We ran r²SCAN on tetragonal KFrN4 [I4_1/amd, #141] and found that its number of electrons in occupied 3p states per K atom is 6.0, its centre of gravity of the occupied K 3p states with respect to the Fermi energy is -15.36 eV, its number of electrons in occupied 2p states per N atom is 3.4 and its centre of gravity of the occupied N 2p states with respect to the Fermi energy is -7.60 eV. When tetragonal CuMg2 [I4/mcm, #140] is calculated with r²SCAN, the number of electrons in occupied 3d states per Cu atom is 9.8 and the centre of gravity of the occupied Cu 3d states with respect to the Fermi energy is -3.33 eV. When hexagonal AlGa3Zn3 [P6_3/m, #176] is calculated with r²SCAN, the number of electrons in occupied 3d states per Zn atom is 10, the centre of gravity of the occupied Zn 3d states with respect to the Fermi energy is -7.91 eV, the number of electrons in occupied 4s states per Ga atom is 1.3, the centre of gravity of the occupied Ga 4s states with respect to the Fermi energy is -5.71 eV, the number of electrons in occupied 4p states per Ga atom is 2.3 and the centre of gravity of the occupied Ga 4p states with respect to the Fermi energy is -4.47 eV. When CsNi(CN)2Cl [I4/mmm] is calculated with r²SCAN, the number of electrons in occupied 2p states per N atom is 3.7, the occupied N 2p band centre relative to the VBM is -4.53 eV, the number of electrons in occupied 3p states per Cl atom is 5.7 and the occupied Cl 3p band centre relative to the VBM is -1.92 eV.